DFT results

trigonal ZnTiN2 (P3m1) by LDA -> electron effective mass 1.37 m₀
HfZrO4 (Cmmm), +1.5% biaxial strain in the (100) plane by r2SCAN-L -> calculated band-gap energy 3.7 eV
OsO4 (I-42m), at 6 GPa by rVV10 -> softest optical mode frequency at q = 0 (negative if unstable) 169.1 1/cm
CuGaSnTe4 (I-4) by vdW-DF-cx -> calculated minimum direct band gap 0.418 eV